{"compound": "VMo2TiSi4", "space_group": "Pmm2", "method": "optPBE-vdW", "DOS near EF (about ±0.2 eV) [states/eV per atom]": 0.574}
{"compound": "PdWHf2", "space_group": "P4/mmm", "system": "+4.5% uniaxial deformation along [110], cell otherwise fixed", "method": "DFT (PBEsol)", "remark": "without LO-TO splitting", "highest phonon wavenumber at q = 0 (without LO–TO splitting) [cm⁻¹]": 160}
{"compound": "Ag3Au", "space_group": "P-6m2", "method": "r2SCAN meta-GGA", "atomic volume [A^3/atom]": 17}
{"compound": "YLa2C3O9F3", "space_group": "Amm2", "method": "r²SCAN+D3(BJ)-ATM", "orientationally averaged electronic relative permittivity εr,∞": 3.104, "isotropically averaged refractive index n(λ → ∞)": 1.762}